Computed values

| Compound | Space group | Theory | Result |
|---|---|---|---|
| InSr2O3F | P4/nmm | r2SCAN | non-SOC r2SCAN band gap 2.73 eV |
| VNbS4 | Pm | r²SCAN + SOC | orbital contribution to the V magnetic moment with spins oriented along [1 0 −0.02] -0.007 μB; V orbital moment for magnetization along the b axis -0.005 μB |
| La4Sr2Sb3N2 | I4/mmm | r²SCAN+rVV10 | bulk modulus B0 59 GPa |
| CoMgGd2O6 | R-3 | HSE06 | maximum magnitude of the atomic-sphere moment μ(Gd) 6.87 μB; maximum magnitude of the atomic-sphere moment μ(Co) 0.98 μB |
| Rh2Cs3F9 | P63/mmc | r2SCAN | V/N 19.8 A^3/atom |
| Ni9Fe2Cr | P4/mmm | r2SCAN | mean Bader charge on chromium atoms 0.82 e; mean Bader charge on iron atoms 0.52 e; mean Bader charge on nickel atoms -0.21 e |
| NpTlCsSe3 | P21/m | r²SCAN+rVV10 | mh* along b 1.5 mₑ; hole effective mass at 7° from the a axis 2.4 mₑ; m* of holes at 7° from the normal to (001) 8.6 mₑ |
| AlZnYLa | F-43m | r2SCAN | V/N 25.3 A^3/atom |